DFT results

| crystal | functional | remark | energy at the step's foot relative to the terrace [eV] |
|---|---|---|---|
| a single Cu adatom at a close-packed step of V(110) | RPBE | the program warned about an electronic state | -0.262 |
| a single Mg adatom at an A step (with a square microfacet) of Os(0001) | r²SCAN+rVV10 | - | -0.993 |
| one W adatom at the A step of Hf(0001), the step with a square microfacet | r²SCAN+rVV10 | the adatom is metastable, as it's lower once it enters or rearranges the surface; the slab's magnetism may be an artefact | -1.464 |
| Ti/Ti(0001), single adatom at a B-type step | DFT-PBEsol | functionals disagree on its spin | -0.842 |
| single Ni atom adsorbed at the B step edge (triangular microfacet) of Pt(111) | RPBE | - | -0.476 |
| isolated Sn adatom at a close-packed step edge of Ag(100) | r²SCAN+rVV10 | - | -0.292 |
| isolated Ti adatom at a close-packed step edge of Ta(110) | r²SCAN+rVV10 | functionals disagree on its spin; the slab's magnetism may be an artefact | -0.898 |